GaN (wurtzite), B content 4.17% of cation sites, (0001) film, -2% biaxial strain, one Ga46B2N48 SQS by r²SCAN+rVV10 → Bader charge of Ga (average) 1.67 e, Bader charge of B (average) 2.23 e, Bader charge of N (average) -1.70 e